Compound & Case & Functional & Remark & Result \\
\hline
Si–O bond cleavage in Si(OH)$_2$F-OSiH$_3$ (SiO$_2$ cluster model) by OH⁻ and N(CH$_3$)$_4$⁺ in aqueous solution & reactants plus 3 explicit H2O, preformed etchant complex conc. 1 M, associative mechanism & PBE0-D3(BJ)/SMD//B3LYP-D4 & this method missed its lab check & Gibbs free energy of the reactant complex relative to the separated reactants at 25 °C -32.8 kJ/mol; Gibbs free energy of the first transition state (Si-O bond formation and 2 H transfers) relative to the separated reactants at 25 °C 23.6 kJ/mol; Gibbs free energy change for forming the intermediate adduct from the separated reactants at 25 °C -23.8 kJ/mol; relative free energy of TS2 at 25 °C (Si-O cleavage, separated reactants taken as zero) 13.3 kJ/mol; ΔG(separated reactants → product complex) at 25 °C -39.4 kJ/mol \\
the aqueous cleavage of the Si-O bond of Si(OH)3-OCH3 (a cluster model of deposited SiO2) by OH⁻ & 3 further explicit waters, etchant at 1 mol/L, associative path & ωB97M-V/SMD//B3LYP-D4 & this method missed its lab check & Gibbs free energy of the reactant complex relative to the separated reactants at 25 °C -10.3 kJ/mol; Gibbs free energy of the first transition state (Si-O bond formation) relative to the separated reactants at 25 °C 37.3 kJ/mol; Gibbs free energy change for forming the intermediate adduct from the separated reactants at 25 °C 4.3 kJ/mol; relative free energy of TS2 at 25 °C (Si-O cleavage, separated reactants taken as zero) 31.4 kJ/mol; ΔG(separated reactants → product complex) at 25 °C -11.6 kJ/mol \\